Crystal; Symmetry; Case; Functional; Remark; Result
ordered Si₀.₅Ge₀.₅; Pnnm; (001) surface, 7.9 Å slab, dangling bonds saturated with H; rMS-RPBEl; doubtful: it includes the strain energy of another functional's geometry; surface energy relative to the bulk and H2 molecules 0.171 J/m²
Ti₂NbSb; P4/mmm; -; GGA-PBEsol; -; formation energy -0.40 eV per atom
NiV2S4; P-1; -; optB88-vdW; -; density of states within about 0.4 eV of the Fermi level 0.720 states/eV per atom
Pt₂Cu; I4₁/amd; -; GGA-PBEsol; -; "lattice constant a 5.121 Å; lattice constant c 7.273 Å; density 15.80 g/cm³; mean distance to the nearest neighbour 2.708 Å; mean distance from Cu to its 16 nearest neighbours 3.040 Å"